Relaxed structures from a DFT study of the reaction O-H* + SnH4 → O-SnH3* + H2 (first ligand exchange) on hydroxylated rutile SnO2(110), with 4.7 terminal OH and 4.7 bridging OH per nm²

They can include metastable forms and reference structures, such as a clean host or a free molecule. Learned potentials proposed many of the starting structures, and made any amorphous part.

A slab (H26O108Sn49), relaxed in r2SCAN+rVV10 with the first 90 atoms held:
183
Lattice="11.7086 0 0 4.0184 10.9974 0 0 0 32.5" pbc="T T F"
H 0.828 0.143 6.004
H 3.453 1.976 6.006
H 6.062 3.806 6
H 8.692 5.643 6.003
H 11.317 7.475 6.007
H 13.927 9.304 6.001
O 2.922 1.295 6.444
O 5.537 3.125 6.444
O 8.164 4.962 6.444
O 10.786 6.794 6.445
O 13.402 8.622 6.445
O 4.319 10.459 6.444
H 6.565 1.755 6.693
H 9.187 3.588 6.692
H 11.807 5.422 6.694
H 2.718 7.256 6.695
H 5.341 9.089 6.694
H 7.963 10.921 6.693
O 7.095 1.01 7.107
O 9.716 2.843 7.107
O 12.337 4.676 7.109
O 3.249 6.51 7.108
O 5.871 8.343 7.108
O 8.492 10.176 7.108
O 9.669 0.12 8.24
O 12.29 1.953 8.241
O 3.202 3.786 8.242
O 5.824 5.619 8.24
O 8.445 7.452 8.241
O 11.066 9.284 8.242
Sn 2.659 1.777 8.392
Sn 5.279 3.61 8.392
Sn 7.901 5.443 8.391
Sn 10.522 7.275 8.392
Sn 13.143 9.109 8.392
Sn 4.056 10.942 8.392
Sn 8.5 1.793 8.464
Sn 11.122 3.626 8.466
Sn 2.034 5.459 8.466
Sn 4.655 7.292 8.465
Sn 7.277 9.125 8.466
Sn 9.898 10.958 8.466
O 4.719 1.633 8.638
O 7.339 3.466 8.635
O 9.961 5.299 8.638
O 12.582 7.132 8.639
O 3.494 8.965 8.635
O 6.116 10.798 8.637
O 7.262 0.776 9.745
O 9.883 2.609 9.745
O 12.504 4.442 9.746
O 3.417 6.274 9.745
O 6.038 8.107 9.745
O 8.659 9.94 9.746
O 11.658 0.071 10.449
O 2.571 1.904 10.45
O 5.192 3.738 10.449
O 7.813 5.571 10.449
O 10.434 7.403 10.45
O 13.055 9.236 10.45
Sn 1.314 0.911 11.747
O 5.114 1.058 11.712
Sn 3.936 2.744 11.747
O 7.735 2.891 11.712
Sn 6.556 4.577 11.747
O 10.356 4.724 11.713
Sn 9.178 6.41 11.747
O 12.977 6.557 11.713
Sn 11.799 8.243 11.747
O 3.89 8.39 11.713
Sn 14.42 10.076 11.748
O 6.511 10.223 11.714
Sn 7.173 0.905 11.802
Sn 9.794 2.737 11.802
Sn 12.415 4.57 11.802
Sn 3.328 6.403 11.802
Sn 5.949 8.236 11.802
Sn 8.57 10.069 11.803
O 9.226 0.759 11.857
O 11.847 2.592 11.857
O 2.76 4.425 11.858
O 5.381 6.258 11.858
O 8.002 8.091 11.858
O 10.623 9.924 11.857
O 2.657 1.782 13.054
O 5.278 3.615 13.054
O 7.899 5.448 13.054
O 10.52 7.281 13.055
O 13.141 9.114 13.055
O 4.054 10.947 13.054
O 7.123 0.977 13.847
O 9.743 2.809 13.848
O 12.364 4.642 13.847
O 3.278 6.476 13.848
O 5.899 8.308 13.849
O 8.519 10.14 13.848
O 9.641 0.166 15.043
O 12.262 1.998 15.043
O 3.175 3.831 15.042
O 5.797 5.663 15.044
O 8.417 7.496 15.045
O 11.04 9.33 15.043
Sn 11.694 0.02 15.101
Sn 2.606 1.853 15.1
Sn 5.228 3.686 15.1
Sn 7.849 5.519 15.1
Sn 10.47 7.352 15.1
Sn 13.092 9.185 15.101
Sn 5.845 0.013 15.153
O 4.666 1.699 15.19
Sn 8.466 1.846 15.156
O 7.287 3.532 15.19
Sn 11.086 3.679 15.154
O 9.908 5.365 15.191
Sn 13.708 5.512 15.153
O 12.53 7.198 15.19
Sn 4.622 7.345 15.156
O 3.442 9.031 15.191
Sn 7.24 9.177 15.159
O 6.063 10.864 15.188
O 8.613 10.013 16.45
O 7.211 0.851 16.452
O 9.831 2.685 16.454
O 12.452 4.516 16.45
O 3.365 6.349 16.45
O 5.985 8.18 16.457
O 11.602 0.149 17.158
O 2.516 1.983 17.155
O 5.14 3.812 17.156
O 7.763 5.642 17.157
O 10.383 7.479 17.155
O 13.004 9.313 17.158
O 6.462 10.29 18.235
O 5.063 1.122 18.263
O 7.683 2.955 18.268
O 10.306 4.787 18.27
O 12.923 6.62 18.259
O 3.836 8.451 18.268
Sn 1.282 0.958 18.436
Sn 3.901 2.793 18.434
Sn 6.522 4.628 18.435
Sn 9.145 6.461 18.433
Sn 11.765 8.294 18.435
Sn 14.388 10.125 18.441
Sn 7.122 0.977 18.509
Sn 9.744 2.81 18.512
Sn 12.366 4.642 18.506
Sn 3.276 6.476 18.505
Sn 5.895 8.315 18.521
Sn 8.518 10.142 18.505
O 9.2 0.802 18.666
O 11.821 2.633 18.666
O 2.733 4.467 18.656
O 5.352 6.3 18.66
O 7.978 8.132 18.662
O 10.595 9.967 18.663
O 2.688 1.742 19.793
O 5.306 3.576 19.794
O 7.927 5.416 19.797
O 10.55 7.243 19.794
O 13.168 9.076 19.797
O 4.097 10.891 19.795
H 3.223 0.993 20.199
H 5.837 2.83 20.206
H 8.457 4.668 20.209
H 11.082 6.498 20.206
H 13.695 8.329 20.21
H 4.631 10.138 20.198
O 5.652 8.795 20.447
O 6.861 1.461 20.458
O 9.479 3.294 20.46
O 12.12 5.13 20.457
O 2.978 6.928 20.458
O 8.245 10.625 20.452
H 6.337 0.778 20.902
H 8.946 2.614 20.897
H 11.601 4.449 20.908
H 2.404 6.256 20.855
H 7.675 9.957 20.861
H 5.498 5.968 21.644
Sn 5.485 7.618 22.052
H 6.926 8.052 22.891
H 4.118 8.185 22.898

A slab (H26O108Sn49), relaxed in r2SCAN+rVV10 with the first 90 atoms held:
183
Lattice="11.7086 0 0 4.0184 10.9974 0 0 0 32.5" pbc="T T F"
H 0.828 0.143 6.004
H 3.453 1.976 6.006
H 6.062 3.806 6
H 8.692 5.643 6.003
H 11.317 7.475 6.007
H 13.927 9.304 6.001
O 2.922 1.295 6.444
O 5.537 3.125 6.444
O 8.164 4.962 6.444
O 10.786 6.794 6.445
O 13.402 8.622 6.445
O 4.319 10.459 6.444
H 6.565 1.755 6.693
H 9.187 3.588 6.692
H 11.807 5.422 6.694
H 2.718 7.256 6.695
H 5.341 9.089 6.694
H 7.963 10.921 6.693
O 7.095 1.01 7.107
O 9.716 2.843 7.107
O 12.337 4.676 7.109
O 3.249 6.51 7.108
O 5.871 8.343 7.108
O 8.492 10.176 7.108
O 9.669 0.12 8.24
O 12.29 1.953 8.241
O 3.202 3.786 8.242
O 5.824 5.619 8.24
O 8.445 7.452 8.241
O 11.066 9.284 8.242
Sn 2.659 1.777 8.392
Sn 5.279 3.61 8.392
Sn 7.901 5.443 8.391
Sn 10.522 7.275 8.392
Sn 13.143 9.109 8.392
Sn 4.056 10.942 8.392
Sn 8.5 1.793 8.464
Sn 11.122 3.626 8.466
Sn 2.034 5.459 8.466
Sn 4.655 7.292 8.465
Sn 7.277 9.125 8.466
Sn 9.898 10.958 8.466
O 4.719 1.633 8.638
O 7.339 3.466 8.635
O 9.961 5.299 8.638
O 12.582 7.132 8.639
O 3.494 8.965 8.635
O 6.116 10.798 8.637
O 7.262 0.776 9.745
O 9.883 2.609 9.745
O 12.504 4.442 9.746
O 3.417 6.274 9.745
O 6.038 8.107 9.745
O 8.659 9.94 9.746
O 11.658 0.071 10.449
O 2.571 1.904 10.45
O 5.192 3.738 10.449
O 7.813 5.571 10.449
O 10.434 7.403 10.45
O 13.055 9.236 10.45
Sn 1.314 0.911 11.747
O 5.114 1.058 11.712
Sn 3.936 2.744 11.747
O 7.735 2.891 11.712
Sn 6.556 4.577 11.747
O 10.356 4.724 11.713
Sn 9.178 6.41 11.747
O 12.977 6.557 11.713
Sn 11.799 8.243 11.747
O 3.89 8.39 11.713
Sn 14.42 10.076 11.748
O 6.511 10.223 11.714
Sn 7.173 0.905 11.802
Sn 9.794 2.737 11.802
Sn 12.415 4.57 11.802
Sn 3.328 6.403 11.802
Sn 5.949 8.236 11.802
Sn 8.57 10.069 11.803
O 9.226 0.759 11.857
O 11.847 2.592 11.857
O 2.76 4.425 11.858
O 5.381 6.258 11.858
O 8.002 8.091 11.858
O 10.623 9.924 11.857
O 2.657 1.782 13.054
O 5.278 3.615 13.054
O 7.899 5.448 13.054
O 10.52 7.281 13.055
O 13.141 9.114 13.055
O 4.054 10.947 13.054
O 7.124 0.974 13.845
O 9.745 2.807 13.847
O 12.368 4.641 13.847
O 8.518 10.133 13.849
O 3.284 6.474 13.85
O 5.901 8.305 13.852
O 12.263 1.997 15.048
O 3.175 3.831 15.05
O 11.04 9.329 15.048
Sn 5.842 0.012 15.148
Sn 11.698 0.016 15.097
O 9.643 0.164 15.051
Sn 2.608 1.852 15.101
Sn 5.228 3.683 15.1
Sn 7.85 5.517 15.1
O 5.797 5.661 15.052
Sn 10.473 7.35 15.1
O 8.419 7.495 15.054
Sn 13.093 9.182 15.098
O 4.665 1.698 15.184
Sn 8.465 1.844 15.152
O 7.288 3.529 15.187
Sn 11.089 3.679 15.151
O 9.91 5.363 15.187
Sn 13.711 5.515 15.154
O 12.532 7.197 15.181
Sn 4.625 7.345 15.165
O 3.442 9.029 15.191
Sn 7.239 9.174 15.168
O 6.065 10.863 15.187
O 7.201 0.856 16.447
O 9.832 2.686 16.449
O 12.45 4.524 16.45
O 3.358 6.361 16.459
O 5.977 8.189 16.47
O 8.604 10.03 16.453
O 11.62 0.129 17.15
O 2.521 1.97 17.16
O 5.141 3.794 17.156
O 7.769 5.63 17.154
O 10.406 7.465 17.153
O 13.013 9.296 17.157
O 5.061 1.118 18.285
O 7.684 2.955 18.275
O 10.304 4.783 18.282
O 12.93 6.621 18.273
O 3.855 8.458 18.327
O 6.451 10.281 18.286
Sn 1.277 0.953 18.436
Sn 3.897 2.79 18.441
Sn 6.52 4.623 18.43
Sn 9.149 6.46 18.426
Sn 11.769 8.294 18.441
Sn 14.391 10.124 18.423
Sn 7.119 0.977 18.503
Sn 9.747 2.802 18.501
Sn 12.367 4.647 18.506
Sn 3.283 6.474 18.519
Sn 8.52 10.137 18.511
O 9.183 0.794 18.63
O 5.347 6.281 18.64
O 8.004 8.134 18.594
Sn 5.91 8.304 18.551
O 11.829 2.646 18.654
O 2.733 4.463 18.662
O 10.601 9.966 18.662
O 11.69 0.008 19.763
O 2.684 1.727 19.805
O 5.305 3.574 19.798
O 7.928 5.414 19.792
O 10.552 7.243 19.796
O 13.185 9.075 19.805
H 3.218 0.97 20.199
H 5.835 2.831 20.211
H 8.454 4.68 20.21
H 11.081 6.5 20.209
H 13.715 8.312 20.196
O 6.89 1.452 20.463
O 9.497 3.208 20.47
O 12.115 5.119 20.464
O 2.99 6.932 20.469
O 5.922 8.57 20.521
O 8.238 10.585 20.464
H 8.86 2.575 20.836
H 6.372 0.768 20.91
H 11.585 4.439 20.901
H 2.428 6.255 20.875
H 5.342 7.93 20.95
H 7.681 9.892 20.856
Sn 11.401 0.27 21.749
H 9.721 0.513 21.868
H 0.649 1.634 22.084
H 4.241 9.827 22.476

A slab (H26O108Sn49), relaxed in r2SCAN+rVV10 with the first 90 atoms held:
183
Lattice="11.7086 0 0 4.0184 10.9974 0 0 0 32.5" pbc="T T F"
H 0.828 0.143 6.003
H 3.453 1.976 6.006
H 6.062 3.806 6
H 8.692 5.643 6.003
H 11.317 7.475 6.007
H 13.927 9.304 6.001
O 2.922 1.295 6.444
O 5.537 3.125 6.444
O 8.164 4.962 6.444
O 10.786 6.794 6.445
O 13.402 8.622 6.445
O 4.319 10.459 6.444
H 6.565 1.755 6.693
H 9.187 3.588 6.692
H 11.807 5.422 6.694
H 2.718 7.256 6.695
H 5.341 9.089 6.694
H 7.963 10.921 6.693
O 7.095 1.01 7.107
O 9.716 2.843 7.107
O 12.337 4.676 7.109
O 3.249 6.51 7.108
O 5.871 8.343 7.108
O 8.492 10.176 7.108
O 9.669 0.12 8.24
O 12.29 1.953 8.241
O 3.202 3.786 8.242
O 5.824 5.618 8.24
O 8.445 7.452 8.241
O 11.066 9.284 8.242
Sn 2.659 1.777 8.392
Sn 5.279 3.61 8.392
Sn 7.901 5.443 8.391
Sn 10.522 7.275 8.392
Sn 13.143 9.109 8.392
Sn 4.056 10.942 8.392
Sn 8.5 1.793 8.464
Sn 11.122 3.626 8.466
Sn 2.034 5.459 8.466
Sn 4.655 7.292 8.465
Sn 7.277 9.125 8.466
Sn 9.898 10.958 8.466
O 4.719 1.633 8.638
O 7.339 3.466 8.635
O 9.961 5.299 8.638
O 12.582 7.132 8.638
O 3.494 8.965 8.635
O 6.116 10.798 8.637
O 7.262 0.776 9.745
O 9.883 2.609 9.745
O 12.504 4.442 9.746
O 3.417 6.274 9.746
O 6.038 8.107 9.745
O 8.659 9.94 9.746
O 11.658 0.071 10.449
O 5.192 3.738 10.449
O 7.813 5.57 10.449
O 2.571 1.904 10.45
O 10.434 7.403 10.45
O 13.056 9.236 10.45
Sn 1.314 0.911 11.747
O 5.114 1.058 11.712
Sn 3.936 2.744 11.747
O 7.735 2.891 11.712
Sn 6.556 4.577 11.747
O 10.356 4.724 11.713
Sn 9.178 6.41 11.747
O 12.977 6.557 11.713
Sn 11.799 8.243 11.747
O 3.89 8.39 11.713
Sn 14.42 10.076 11.748
O 6.511 10.223 11.714
Sn 7.173 0.904 11.802
Sn 9.794 2.737 11.802
Sn 12.415 4.57 11.802
Sn 3.328 6.403 11.802
Sn 5.949 8.236 11.802
Sn 8.57 10.069 11.802
O 9.226 0.759 11.857
O 11.847 2.592 11.857
O 2.76 4.425 11.858
O 5.381 6.258 11.858
O 8.002 8.091 11.858
O 10.623 9.924 11.857
O 2.657 1.782 13.054
O 5.278 3.615 13.054
O 7.899 5.448 13.054
O 10.52 7.28 13.054
O 13.141 9.114 13.054
O 4.054 10.947 13.054
O 7.124 0.974 13.846
O 9.745 2.807 13.847
O 12.367 4.64 13.846
O 3.282 6.474 13.849
O 8.519 10.136 13.848
O 5.901 8.305 13.851
O 9.643 0.164 15.047
O 12.263 1.996 15.047
O 3.175 3.83 15.048
O 5.797 5.663 15.049
O 8.419 7.495 15.049
O 11.04 9.329 15.048
Sn 11.697 0.017 15.097
Sn 2.608 1.851 15.1
Sn 5.229 3.684 15.1
Sn 7.85 5.517 15.1
Sn 10.472 7.35 15.099
Sn 13.093 9.183 15.1
Sn 5.843 0.012 15.152
O 4.666 1.698 15.185
Sn 8.466 1.845 15.154
O 7.288 3.53 15.187
Sn 11.088 3.678 15.153
O 9.909 5.363 15.187
Sn 13.71 5.513 15.152
O 12.531 7.198 15.184
Sn 4.624 7.345 15.161
O 3.442 9.029 15.188
Sn 7.241 9.175 15.161
O 6.065 10.862 15.189
O 7.204 0.855 16.449
O 12.452 4.522 16.448
O 9.832 2.683 16.451
O 3.362 6.355 16.455
O 5.98 8.191 16.465
O 8.603 10.023 16.453
O 11.617 0.13 17.15
O 2.523 1.966 17.158
O 5.142 3.801 17.156
O 7.765 5.637 17.154
O 10.395 7.471 17.154
O 13.015 9.302 17.158
O 5.06 1.117 18.273
O 7.686 2.954 18.272
O 10.304 4.784 18.269
O 12.929 6.62 18.267
O 3.847 8.452 18.305
O 6.459 10.28 18.306
Sn 1.276 0.954 18.432
Sn 3.9 2.79 18.437
Sn 6.523 4.623 18.433
Sn 9.148 6.458 18.43
Sn 11.771 8.293 18.436
Sn 14.394 10.126 18.435
Sn 7.12 0.978 18.507
Sn 9.749 2.802 18.508
Sn 12.365 4.645 18.504
Sn 3.282 6.47 18.513
Sn 5.901 8.309 18.536
Sn 8.526 10.134 18.509
O 9.188 0.797 18.646
O 11.829 2.644 18.646
O 7.991 8.131 18.632
O 2.732 4.46 18.655
O 5.352 6.288 18.651
O 10.604 9.964 18.654
O 2.681 1.736 19.804
O 5.307 3.571 19.795
O 7.929 5.411 19.793
O 10.554 7.243 19.794
O 13.182 9.073 19.805
O 4.041 10.969 19.758
H 3.216 0.992 20.208
H 5.837 2.825 20.206
H 8.458 4.668 20.206
H 11.084 6.498 20.206
H 13.707 8.316 20.203
O 6.862 1.446 20.46
O 9.499 3.274 20.46
O 12.109 5.118 20.458
O 2.997 6.913 20.466
O 5.776 8.595 20.523
O 8.288 10.604 20.464
H 6.317 0.768 20.885
H 8.961 2.597 20.895
H 11.566 4.441 20.889
H 2.431 6.237 20.867
H 5.313 7.838 20.907
H 7.782 9.906 20.904
Sn 4.277 10.644 21.754
H 3.566 9.155 22.145
H 5.907 10.935 22.129
H 10.99 0.95 22.31

A slab (H26O108Sn49), relaxed in r2SCAN+rVV10 with the first 90 atoms held:
183
Lattice="11.7086 0 0 4.0184 10.9974 0 0 0 32.5" pbc="T T F"
H 0.828 0.143 6.004
H 3.453 1.976 6.006
H 6.062 3.806 6
H 8.692 5.643 6.003
H 11.317 7.475 6.007
H 13.927 9.304 6.001
O 2.922 1.295 6.444
O 5.537 3.125 6.444
O 8.164 4.962 6.444
O 10.786 6.794 6.445
O 13.402 8.622 6.445
O 4.319 10.459 6.444
H 6.565 1.755 6.693
H 9.187 3.588 6.692
H 11.807 5.422 6.694
H 2.718 7.256 6.695
H 5.341 9.089 6.694
H 7.963 10.921 6.693
O 7.095 1.01 7.107
O 9.716 2.843 7.107
O 12.337 4.676 7.109
O 3.249 6.51 7.108
O 5.871 8.343 7.108
O 8.492 10.176 7.108
O 9.669 0.12 8.24
O 12.29 1.953 8.241
O 3.202 3.786 8.242
O 5.824 5.619 8.24
O 8.445 7.452 8.241
O 11.066 9.284 8.242
Sn 2.659 1.777 8.392
Sn 5.279 3.61 8.392
Sn 7.901 5.443 8.391
Sn 10.522 7.275 8.392
Sn 13.143 9.109 8.392
Sn 4.056 10.942 8.392
Sn 8.5 1.793 8.464
Sn 11.122 3.626 8.466
Sn 2.034 5.459 8.466
Sn 4.655 7.292 8.465
Sn 7.277 9.125 8.466
Sn 9.898 10.958 8.466
O 4.719 1.633 8.638
O 7.339 3.466 8.635
O 9.961 5.299 8.638
O 12.582 7.132 8.639
O 3.494 8.965 8.635
O 6.116 10.798 8.637
O 7.262 0.776 9.745
O 9.883 2.609 9.745
O 12.504 4.442 9.746
O 3.417 6.274 9.745
O 6.038 8.107 9.745
O 8.659 9.94 9.746
O 11.658 0.071 10.449
O 2.571 1.904 10.45
O 5.192 3.738 10.449
O 7.813 5.571 10.449
O 10.434 7.403 10.45
O 13.055 9.236 10.45
Sn 1.314 0.911 11.747
O 5.114 1.058 11.712
Sn 3.936 2.744 11.747
O 7.735 2.891 11.712
Sn 6.556 4.577 11.747
O 10.356 4.724 11.713
Sn 9.178 6.41 11.747
O 12.977 6.557 11.713
Sn 11.799 8.243 11.747
O 3.89 8.39 11.713
Sn 14.42 10.076 11.748
O 6.511 10.223 11.714
Sn 7.173 0.905 11.802
Sn 9.794 2.737 11.802
Sn 12.415 4.57 11.802
Sn 3.328 6.403 11.802
Sn 5.949 8.236 11.802
Sn 8.57 10.069 11.803
O 9.226 0.759 11.857
O 11.847 2.592 11.857
O 2.76 4.425 11.858
O 5.381 6.258 11.858
O 8.002 8.091 11.858
O 10.623 9.924 11.857
O 2.657 1.782 13.054
O 5.278 3.615 13.054
O 7.899 5.448 13.054
O 10.52 7.281 13.055
O 13.141 9.114 13.055
O 4.054 10.947 13.054
O 7.119 0.981 13.848
O 9.739 2.815 13.848
O 12.36 4.648 13.848
O 3.273 6.466 13.843
O 5.902 8.304 13.839
O 8.531 10.142 13.845
O 9.638 0.168 15.031
O 12.262 2.003 15.029
O 5.795 5.663 15.041
O 8.419 7.497 15.04
Sn 11.694 0.022 15.101
Sn 2.6 1.848 15.114
Sn 5.226 3.684 15.1
O 3.171 3.826 15.056
Sn 7.849 5.519 15.101
Sn 4.617 7.342 15.132
Sn 10.472 7.353 15.101
Sn 7.248 9.181 15.134
Sn 13.098 9.189 15.111
O 11.044 9.331 15.057
Sn 5.848 0.016 15.159
O 4.662 1.698 15.201
Sn 8.467 1.848 15.155
O 7.285 3.534 15.196
Sn 11.085 3.678 15.155
O 9.908 5.367 15.196
Sn 13.704 5.509 15.153
O 12.532 7.201 15.201
O 3.446 9.025 15.173
O 6.067 10.858 15.175
O 3.373 6.345 16.443
O 5.994 8.173 16.422
O 8.608 10.004 16.449
O 7.209 0.858 16.452
O 9.828 2.691 16.455
O 12.447 4.523 16.453
O 11.612 0.144 17.133
O 2.492 1.948 17.179
O 5.132 3.82 17.158
O 7.754 5.659 17.161
O 10.376 7.485 17.161
O 13.041 9.322 17.174
O 5.058 1.119 18.256
O 7.682 2.963 18.268
O 10.302 4.794 18.279
O 12.931 6.624 18.27
O 3.851 8.432 18.262
O 6.477 10.265 18.278
Sn 3.886 2.783 18.424
Sn 6.521 4.624 18.436
Sn 9.145 6.461 18.443
Sn 5.895 8.309 18.448
Sn 11.778 8.306 18.423
Sn 1.242 0.93 18.501
Sn 7.121 0.984 18.509
Sn 9.746 2.808 18.517
Sn 12.363 4.645 18.508
Sn 3.28 6.471 18.492
Sn 8.526 10.139 18.505
Sn 14.424 10.153 18.489
O 10.599 9.968 18.647
O 9.182 0.814 18.664
O 11.817 2.654 18.671
O 2.733 4.469 18.653
O 5.368 6.313 18.688
O 7.955 8.125 18.712
O 2.691 1.751 19.812
O 5.296 3.577 19.789
O 7.925 5.412 19.806
O 10.554 7.258 19.792
O 13.161 9.078 19.807
O 4.114 10.849 19.771
H 3.221 1.021 20.233
H 5.828 2.827 20.197
H 8.458 4.658 20.208
H 11.085 6.515 20.205
H 13.68 8.34 20.224
H 4.957 9.582 20.382
O 6.832 1.459 20.458
O 9.467 3.305 20.464
O 12.131 5.145 20.462
O 3.018 6.906 20.466
O 5.554 8.76 20.48
O 8.333 10.639 20.463
H 6.266 0.784 20.862
H 8.945 2.618 20.903
H 11.615 4.462 20.914
H 2.423 6.242 20.85
H 7.917 9.93 20.965
H 5.406 5.942 21.659
Sn 5.24 7.562 22.114
H 3.831 8.132 22.87
H 6.63 8.097 22.979
